Computed values

## Y₃GaO₆ [Cmc2₁], (110) facet
r2SCAN+rVV10 results
surface energy γ: 1.32 J/m²